{"compound": "Ag3Cl6Cu2Na", "space_group": "C2, monoclinic", "method": "HSE06", "remark": "doubtful: it includes the strain energy of another functional's geometry", "mixing enthalpy with respect to P-4m2 CuAgCl2 and P-4m2 NaAgCl2 [meV per atom]": -1.642}